We ran DFT (r2SCAN) on TaW2 (P63/mmc) and found that its elastic tensor component C33 is 386.6 GPa, its elastic tensor component C44 is 71.00 GPa, its isotropic Poisson ratio (VRH) is 0.351, its longitudinal acoustic velocity (polycrystalline average) is 4.691 km/s, its isotropic aggregate V_S is 2.248 km/s and its elastic Debye temperature θ_D is 290.9 K.
We ran HSEsol on monoclinic C18H12N2S2 (#5) and found that its calculated minimum direct energy gap is 3.824 eV and its hole effective mass m_h* harmonically averaged over directions is 2.299 m_0.
When tetragonal K2GeBr6 (#87) is calculated with DFT-PBEsol, the E_f is -1.24 eV/atom.
We ran hybrid DFT (HSE06) on orthorhombic zinc metasilicate (#72) (+1% axial strain in the [001] direction) and found that its calculated VBM–CBM gap is 5.38 eV.
We ran PET-MAD-S 1.6 (machine-learned potential) on tetragonal Pb4CdSSe4 (#87) and found that its E_f is -0.67 eV/atom.
We ran r2SCAN+D3(BJ) on orthorhombic NbW3S6Te2 (#44) and found that its mass per unit volume is 7.477 g cm⁻³, its mean NN distance is 2.462 angstrom, its a is 3.279 angstrom, its b lattice parameter is 26.03 angstrom, its lattice parameter c is 5.683 angstrom and its average of the 6 shortest interatomic distances from the Nb site is 2.458 angstrom.
When rhombohedral Sr2AsI (#166) is calculated with rev-vdW-DF2, the elastic Debye temperature θ_D is 206.4 K.
When tetragonal RhFe4Ti5 (#123) is calculated with DFT-PBEsol, the N(E) within ~0.2 eV of E_F is 0.668 states/eV per atom, the spin polarisation of the electronic states near the Fermi level is 19.99 %, the Hill-averaged shear modulus G_H is 81.87 GPa, the isotropic Young's modulus in the Voigt–Reuss–Hill (VRH) scheme is 217.0 GPa, the elastic tensor component C11 is 348.8 GPa and the elastic tensor component C12 is 113.7 GPa.
When triclinic ordered MgSi0.5Ge0.5PAs (#1) (P1 chemical order, 58% hetero-pairs) is calculated with MS1 (remark: doubtful: it includes the strain energy of another functional's geometry), the E_f is -0.39 eV/atom.
We ran DFT-PBEsol on tetragonal MgHg2STe2 (#119) (remark: without LO-TO splitting) and found that its highest-frequency Γ mode without LO–TO splitting is 275 1/cm.
When Ta2MoRe (Fm-3m) is calculated with DFT (r2SCAN), the elastic tensor component C44 is 105.1 GPa, the isotropic aggregate V_S is 2.743 km/s and the elastic Debye temperature θ_D is 359.0 K.
When hexagonal ordered NaGaGe0.5Sn0.5 (#187) is calculated with hybrid DFT (HSE06) (remark: doubtful), the N(E) within ~0.2 eV of E_F is 0.354 states/eV per atom.
We ran CHGNet 0.3.0 (machine-learned potential) on orthorhombic PbGe2SSe2 (#44) and found that its volume per atom is 25.7 Å^3/atom.
When hexagonal NbCsCl3 (#194) (same cell size and shape as CsVCl3) is calculated with PBEsol+DMFT, the largest screened d-shell local moment in the paramagnetic phase is 1.991 μB and the largest instantaneous d-shell moment m_inst is 2.320 μB.
We ran rMS-RPBEl on Ce2ZnNiN (P4/mmm) and found that its N(E) within ~0.2 eV of E_F is 1.874 states/eV per atom.
We ran hybrid DFT (HSE06) on cubic RhCoNb6 (#200) and found that its calculated VBM–CBM gap is 0.00 eV.
When RhNiCu3Al5 (P4mm) (+1% biaxial strain in the (100) plane) is calculated with hybrid DFT (HSE06) (remark: doubtful), the E_strain is 0.301 meV per atom.
When orthorhombic thiophosphoryl fluoride (#31) (under an applied pressure of 8 GPa) is calculated with DFT (LDA), the calculated VBM–CBM gap is 4.39 eV.
When orthorhombic AlZnAg2Te4 (#39) is calculated with DFT (r2SCAN), the mass per unit volume is 5.608 g cm⁻³, the mean NN distance is 2.646 angstrom, the a is 8.908 angstrom, the b lattice parameter is 8.658 angstrom and the lattice parameter c is 12.57 angstrom.
We ran HSE06+D3 on triclinic C18H12IN3O3 (#2) and found that its volume per atom is 10.8 Å^3/atom.
When hexagonal In3Pd2Hf3 (#189) is calculated with TM (remark: doubtful: it includes the strain energy of another functional's geometry), the E_f is -0.48 eV/atom.
When Co5Al6 (Immm) is calculated with BEEF-vdW, the E_f is -0.53 eV/atom.
When orthorhombic C2Cl2FNS (#19) ((001)-plane biaxial strain: +2.4%) is calculated with r2SCAN+D3(BJ), the CBM effective mass is 2.75 m_0.
We ran DFT (r2SCAN) on rhombohedral H4MnBi3NS6 (#146) and found that its E_f is -0.43 eV/atom.